Simulation summary

Hf5In3 [P4/mmm] / DFT (PBEsol) / enthalpy of formation: -0.21 eV/atom
AlIn3N5Sc [Imm2] / DFT (LDA) (remark: doubtful: it includes the strain energy of another functional's geometry) / enthalpy of formation: -0.95 eV/atom
Au2Nb [P6/mmm] / MACE-MPA-0 (machine-learned potential) / enthalpy of formation: -0.12 eV/atom
Nb2Si2V [P4/mbm] / hybrid DFT (HSE06) (remark: doubtful: it includes the strain energy of another functional's geometry) / enthalpy of formation: -0.73 eV/atom
N2NbOY [Pmc21] / DFT (PBEsol) / enthalpy of formation: -1.95 eV/atom
As3Cu4La2P [Amm2] / MACE-MPA-0 (machine-learned potential) / enthalpy of formation: -0.70 eV/atom
Sr2NiCu3Si2 [P3m1] / WC (remark: doubtful: it includes the strain energy of another functional's geometry) / enthalpy of formation: -0.36 eV/atom
Co2S2Sc7 [Imm2] / PET-OMat-S (machine-learned potential) / enthalpy of formation: -0.84 eV/atom
La2OSe2 [Cmc21] / DFT (PBEsol) / enthalpy of formation: -2.55 eV/atom
PPt6Y2 [C2/m] / PET-MAD-S 1.6 (machine-learned potential) / enthalpy of formation: -1.06 eV/atom
CoInNiSb [Pmma] / DFT (PBEsol) / enthalpy of formation: -0.09 eV/atom
MgNi [P63/mmc] / hybrid DFT (HSE06) (remark: doubtful: it includes the strain energy of another functional's geometry) / enthalpy of formation: -0.10 eV/atom